Calculated properties

crystal  symmetry  system  method  result  observed
CaIrAl4Si2  P4/mmm  +3.6% shear strain between [100] and [001]  PBEsol  electronic DOS in a window of about ±0.2 eV centered on the Fermi energy 0.203 states/eV per atom; E_strain 4.242 meV/atom; τ 2.113 GPa  -
rock salt scandium monophosphide  Fm-3m  -  HSE06  computed bandgap 0.00 eV  band gap = 1.1 eV (p to d gap)
Pb₄CaTe₅  R-3m  -  SCAN  average electron effective mass 0.18 m0  -
C15 HfMo₂  -  -  PBEsol+DMFT  max. long-lived d moment (PM state) 0.000 μB; largest instantaneous d-shell magnetic moment 1.759 μB; mass enhancement m*/m 1.067  -